DFT results

Q: What does rev-vdW-DF2 give for atomic fluorine adsorbed on cobalt (0001) (remark: this method missed its lab check)?
A: The adsorption energy (negative if bound) is -4.41 eV and the formation energy (against HF(g) and H2(g)) is -0.52 eV.

Q: What does vdW-DF2 give for (2,4-dimethylpentadienyl)(ethylcyclopentadienyl)ruthenium adsorbed on bare β-Mo2N(001) (coverage 0.69 per nm², intact) (remark: the same calculation in r2SCAN+rVV10 missed its lab check; partly dissociated, with a bond stretched by over 18%; the surface is metastable, as it has a lower form)?
A: The adsorption energy (negative if bound) is -1.96 eV.

Task: estimate the r2SCAN+rVV10 result for HNMe2 adsorbed on a free monolayer of WSe2 (coverage 0.66 per nm², intact) (remark: not checked against measurements).
Answer: adsorption energy (negative if bound) -0.37 eV

Q: What does RPBE-D3//r2SCAN+rVV10 give for Si(OEt)4 adsorbed on bare rutile TiO2(110) (adsorbed as the whole molecule, 0.87 per square nanometre) (remark: not checked against measurements; depends on the slab's thickness; at best metastable, as a reacted form is lower in r2SCAN+rVV10)?
A: The adsorption energy (negative if bound) is -1.92 eV.

Q: What does RPBE-D3//r2SCAN+rVV10 give for iPrOH adsorbed on β-Si3N4(0001) with 6.0 F and 6.0 NH per nm² (adsorbed as the whole molecule, 0.67 per square nanometre) (remark: not checked against measurements)?
A: The adsorption energy (negative if bound) is -0.54 eV.

Q: What does HSE06-D3//r2SCAN+rVV10 give for InCl3 on clean Ge(100)-p(2×2) with buckled dimers (adsorbed as the whole molecule, 0.78 per square nanometre) (remark: the same calculation in r2SCAN+rVV10 missed its lab check; partly dissociated, with a bond stretched by over 18%; counts from the monomer, though the vapour can be largely dimers; at best metastable, as a reacted form is lower in r2SCAN+rVV10)?
A: The adsorption energy (negative if bound) is -2.85 eV.

Q: What does RPBE-D3//r2SCAN+rVV10 give for ZnMe2 adsorbed on hydroxylated monoclinic ZrO2(-111), with 4.5 bridging OH per nm² (adsorbed as the whole molecule, 0.75 per square nanometre) (remark: not checked against measurements; a bond of the surface opens)?
A: The adsorption energy (negative if bound) is -0.79 eV.

Q: What does rev-vdW-DF2//r2SCAN+rVV10 give for atomic H adsorbed on AlN(10-10), with one F on each top Al and one H on each top N (surface coverage 1.08 /nm²) (remark: not checked against measurements)?
A: The adsorption energy (negative if bound) is -0.10 eV and the adsorption energy (against half a free H2 molecule) is 2.33 eV.

Q: What does HSE06-D3//r2SCAN+rVV10 give for pyridine adsorbed on 4H-SiC(0001), with one OH on each top Si atom (adsorbed as the whole molecule, 1.02 per square nanometre) (remark: not checked against measurements; an idealized termination)?
A: The adsorption energy (negative if bound) is -0.51 eV.

Q: What does optB88-vdW//rev-vdW-DF2 give for the Ni(CO)4 adsorbate on the NiAl(110) slab with mixed Al–Ni termination and a pre-existing Al adlayer of 12.8 atoms/nm² (0.94 nm² surface supercell) (remark: the same calculation in rev-vdW-DF2 missed its lab check on clean surfaces; the surface itself rearranges; an adsorbed state may be short-lived)?
A: The adsorption energy (negative if bound) is -0.94 eV.

Task: estimate the RPBE//rev-vdW-DF2 result for adsorbed Al(CH3)Cl2 on W(110) (remark: the same calculation in rev-vdW-DF2 missed its lab check; some starts fell apart, so it may be short-lived).
Answer: adsorption energy (negative if bound) -1.34 eV and formation energy (against Al(s), CH4(g), HCl(g) and H2(g)) -2.76 eV

Task: estimate the rev-vdW-DF2 result for fluorine adatom on carbon-precovered molybdenum (110) (10.7 × 10¹⁴ C atoms/cm²) (1.12 nm² surface supercell) (remark: this method missed its lab check on clean surfaces; the surface itself rearranges; the layer rearranges into a lower form than its reference; may include a further rebuilding of the surface).
Answer: adsorption energy (negative if bound) -5.68 eV and change in adsorption energy from the clean surface (positive if weaker) -0.49 eV